C16H6F4N2O2 (space group P2_1/c), at p = 6 GPa / optPBE-vdW (remark: doubtful) / harmonic average of the effective mass of holes over crystal directions: 2.621 m_0
MgMn2GeO6 (space group R3), on the lattice of MgMn2SnO6 / DFT (PBEsol) (remark: doubtful: the gap is so narrow that the bands may be inverted) / harmonic average of the effective mass of holes over crystal directions: 0.847 m_0
FeC4O4 (space group Ibam) / DFT-LDA (remark: doubtful) / harmonic average of the effective mass of holes over crystal directions: 3.746 m_0
Ga2AlAs3 (space group Cmc2_1), 33% unlike-species pairs, Cmc21 ordering / DFT (PBEsol) / harmonic average of the effective mass of holes over crystal directions: 0.150 m_0